Computed values

Q: What does LDA give for a superlattice of alternating rutile TiO₂ and GeO₂ layers in the (110) orientation (alternating 2 and 1 cation planes, zero stress) (remark: not checked against measurements)?
A: The energy relative to 0.667 rutile TiO2 + 0.333 rutile GeO2 is 21.5 meV per formula unit.